First-principles data

formula	space group	case	theory	remark	energy relative to the ordered P4/mmm structure [meV atom⁻¹]
Sn3GeSe4	Imma	-	WC	doubtful: it includes the strain energy of another functional's geometry	17.02
SnCsI2Br	No. 123	Pmmm order	GGA-PBEsol	-	-0.002
Sc3GaN4	No. 139	-	LDA (VWN)	doubtful: it includes the strain energy of another functional's geometry	17.49
CrTiN2	No. 227	-	DFT-LDA	doubtful: it includes the strain energy of another functional's geometry	8.830
Ni3CoSi8	No. 139	-	DFT-LDA	-	-5.003